Calculated properties

In the lab, the (110) surface of InSb (F-43m) shows an ionisation energy of 4.77 eV (single crystal, (110) face, photoelectric threshold). Calculations on the (110) facet of indium monoantimonide-I (11.7 Å thick layer) with DFT-PBE yield an ionization potential (IP) of 4.5 eV.
Calculations on C11b Hf2Cu with DFT-r2SCAN yield a density of states within about 0.2 eV of the Fermi energy of 0.453 states/eV per atom and a mean Fermi velocity ⟨v_F⟩ of 3.953 10⁵ m/s.
Calculations on the (001) facet of lacunar spinel V4GaS8 in F-43m (4.9 Å thick layer) with DFT-PBEsol (remark: doubtful: it includes the strain energy of another functional's geometry) yield a surface energy σ of 0.5 J m⁻².
With rigid-ion Morse (force field), we obtain for monoclinic Sn3SiO8 in C2/m an average volume per atom of 11 A^3/atom.
Calculations on tetragonal Zn2BiSbN4 in I-4m2 with DFT-PBEsol yield a density of 8.822 g/cc, an average nearest-neighbour interatomic distance of 2.255 Å, an a-axis lattice constant of 4.577 Å, a unit-cell edge length c of 9.300 Å and an average distance from Zn to its 6 nearest neighbors of 2.297 Å.
Calculations on Re substituting for Mo in NbMoS4 in P-6m2 (under +3% of biaxial strain in the (0001) plane, 1 in 4) with rVV10 yield a density of states within about 0.4 eV of the Fermi energy of 0.465 states/eV per atom.
With DFT-PBE, we obtain for S substituting for Se (site 3 of 3) in a sheet of As2Se3 (1 in 18) a ΔE_sub of 0.1 eV.
With DFT-PBEsol, we obtain for SnSi3CGe3 in Cm an a-axis lattice constant of 12.56 Å, a lattice parameter b of 3.835 Å, a unit-cell edge length c of 6.634 Å, a density of 4.564 g/cc, an average nearest-neighbour interatomic distance of 2.186 Å and an angle β between the conventional lattice vectors a and c of 99.71 °.
Calculations on a neutral W vacancy (site 2 of 2) in WSiC2 in P3m1 (32-atom cell, from the pure elements) with PBE+rVV10L (remark: doubtful: it includes the strain energy of another functional's geometry) yield a formation energy E_f of 2.6 eV.
With r2SCAN+D4, we obtain for Mg2Zn3Te5 in R3m an average volume per atom of 30 A^3/atom.
Calculations on trigonal intermetallic Ru7Ir3 in P3m1 with DFT-PBEsol yield an E_form of 0.0 eV per atom.
With WC, we obtain for the (100) facet of monoclinic Pb5Se4Te in C2/m (12.6 Å thick layer) an E_vac − E_CBM of 4.0 eV.
With DFT-PBE, we obtain for a neutral cesium vacancy (V_Cs) (12-fold site) in rhombohedral Cs2Tl2Cl3F3 in R3m (cell size N_atoms = 30) a mean radial shift ⟨Δr⟩ of the defect's first neighbours (negative if inward) of 0.096 Å and a greatest distance moved by any host atom of 0.315 Å.
Calculations on the (110) facet of tetragonal Li2ClF in P4/mmm (7.2 Å thick layer) with HSE06@PBE (remark: doubtful: the cells may differ in a second way, such as a distortion that only some of them made, so their differences needn't come from the stated change) yield a theoretical E_g of 7.7 eV.
With DFT (LDA), we obtain for CsK3 in P4/mmm a density of states within about 0.2 eV of the Fermi energy of 0.818 states/eV per atom.
With DFT-PBEsol, we obtain for cubic K3RbH4 (potassium rubidium hydride) in Pm-3m a static k value of 8.
Calculations on a substitutional tellurium impurity at the bromine site (Te_Br) in monoclinic Ru2PS2Br in P21 (1 out of 4) with PET-OMat-S (machine-learned potential) yield a ΔE_sub of -0.1 eV.
With optB88-vdW, we obtain for a sheet of TaSnSe4 in P2/m (2 layers) an energy of cleavage of 0.4 J m⁻².
With DFT-PBEsol, we obtain for monoclinic Hf2GeSi3N8 in Cm a density of 7.102 g/cc, an average nearest-neighbour interatomic distance of 1.864 Å, an a-axis lattice constant of 10.11 Å, a lattice parameter b of 5.821 Å, a unit-cell edge length c of 6.046 Å and an angle β between the conventional lattice vectors a and c of 124.6 °.
With DFT-PBE, we obtain for a substitutional oxygen impurity at the nitrogen site (O_N) in rhombohedral Sr2NBr (strontium nitride bromide) in R-3m (1 out of 7) (remark: doubtful) a net spin magnetization integrated over the cell of 0.107 μB and a maximum atom-resolved spin moment of 0.003 μB.
Calculations on a sheet of rhombohedral B2CTe in R3m (3 ML) with rVV10 yield an average nearest-neighbour interatomic distance of 1.801 Å, a thickness d from the bottommost to the topmost atom of 15.49 Å and a mean interlayer d-spacing of 6.203 Å.
Calculations on hexagonal Cr2CO in P-6m2 with PET-MAD-S 1.6 (machine-learned potential) yield a second-order elastic constant C44 of 209.9 GPa, a ν (Hill average) of 0.250, a polycrystalline longitudinal sound velocity of 8.909 km s⁻¹, a S-wave velocity of the polycrystalline material of 5.141 km s⁻¹ and a Debye characteristic temperature from elastic data of 837.2 K.
With PBE+D3(BJ), we obtain for neutral antisite silicon on the germanium sublattice (Si_Ge) (4-fold site) in cubic Ge5SiN8 in F-43m (cell size N_atoms = 28) a theoretical largest spacing between adjacent energy levels near the Fermi level of 1.727 eV and a theoretical occupied-unoccupied gap of 1.727 eV.
With r2SCAN+D3(BJ), we obtain for tetragonal Li3Si2 (lithium silicide) in P4/mbm (remark: doubtful: it includes the strain energy of another functional's geometry) an E_form of -0.2 eV per atom.